DFT results

RbNa2PuI6 (R3, no. 146) by r2SCAN+rVV10 → calculated energy band gap 1.05 eV
KPtPaTe3 (Cmcm, no. 63) by HSE06 hybrid DFT → calculated energy band gap 0.94 eV
Cd3O2S (Cc) by HSE06 hybrid DFT → calculated energy band gap 1.14 eV
Au2Ga2SeS3 (C2, no. 5) by HSE06 hybrid DFT → calculated energy band gap 2.22 eV
CsV2O4(IO3)3 (Ima2, no. 46) by HSE06 hybrid DFT → calculated energy band gap 2.71 eV
NaTl2HoI6 (R3, no. 146) by HSE06 hybrid DFT (remark: 4f levels left out) → calculated energy band gap 4.01 eV
SrEuTiO4 (I4mm, no. 107) by HSE06 hybrid DFT → calculated energy band gap 0.68 eV
CoFe3Sb2(PO4)6 (R3, no. 146) by r2SCAN+U → calculated energy band gap 1.53 eV